| compound | symmetry | system | functional | result |
|---|---|---|---|---|
| FTeY(100) | P4/nmm, No. 129 | 8.1 Å thick film | PBE | ionization energy 4.94 eV |
| cadmium aluminum sulfide | I41/amd, No. 141 | point defect Cl_S, 1 in every 16 substituted | PBEsol | lattice constant a 7.290 Å; lattice constant c 10.25 Å; mean distance from the doped site to its 4 nearest neighbours 2.709 Å; change in volume per atom 1.028 % |